Simulation summary

compound  system  theory  remark  result
diamond (C)  complex formed by a substitutional O dopant and a substitutional Sn dopant, charge -1, spin 1/2, about C1 symmetry, nucleus: C with 3 C at 1.48 to 1.50 Å and 1 Sn at 2.52 Å, with the most spin  DD-PBE0 on HSE06 geometries  -  ¹³C isotropic hyperfine parameter a_iso 138 MHz; axial component b of the carbon-13 hyperfine tensor (A∥ = a + 2b) 71.6 MHz; spin-up minus spin-down electron count in the atom's Voronoi cell 0.598 electrons
4H-SiC  complex formed by P on the Si site and the F interstitial, 4H polytype, charge +1, spin 1/2, on the quasi-cubic site of Si, about C1 symmetry, nucleus: C with 1 P at 1.77 Å, 2 Si at 1.83 to 1.90 Å and 1 F at 2.02 Å, with the most spin  HSE06  this charge is never the stable one  ¹³C isotropic hyperfine parameter a_iso 84.6 MHz; axial component b of the carbon-13 hyperfine tensor (A∥ = a + 2b) 66.7 MHz; spin-up minus spin-down electron count in the atom's Voronoi cell 0.680 electrons; PAW-sphere s spin population of the atom 0.025 electrons; p-projected spin magnetization within the atom's PAW sphere 0.371 electrons